DFT results

| crystal | system | functional | remark | polar cation–anion offset (out of plane, cation plane no. 1) [Å] | polar cation–anion offset (out of plane, cation plane no. 2) [Å] | polar cation–anion offset (out of plane, cation plane no. 3) [Å] | polar cation–anion offset (out of plane, cation plane no. 4) [Å] | polar cation–anion offset (out of plane, cation plane no. 5) [Å] | polar cation–anion offset (out of plane, cation plane no. 6) [Å] |
|---|---|---|---|---|---|---|---|---|---|
| wurtzite-phase Zn0.67Mg0.33O (0001) layer between two grounded C-terminated TaC (111) contacts | 8 cation monolayers, alloy ordered with zigzag chains of the minor cation, misfit taken up by straining the rocksalt TaC, atomically abrupt interfaces, no domain walls, numbering starts at the interface with negative polarization charge | r2SCAN+rVV10 | not checked against measurements | 0.52 | 0.65 | 0.65 | 0.65 | 0.65 | 0.64 |